First-principles data

crystal & system & functional & remark & E$_{ads}$(N) vs. NH$_{3}$(g) − 3/2 H$_{2}$(g) (exothermic if < 0) [eV] \\
\hline
nitrogen atom adsorbed on the (10$\bar{1}$1) surface of ruthenium & 1.5 N atoms/nm², most stable site & RPBE on rescaled rev-vdW-DF2 geometries & the same calculation in rev-vdW-DF2 missed its lab check on pure metals & 0.12 \\